Simulation summary

[r2SCAN+rVV10 with the RPA's correction] Ga2 Se1 Si1 (I-42d, tetragonal), neutral Se vacancy (V_Se): RPA-corrected selenium vacancy formation energy = 3.78 eV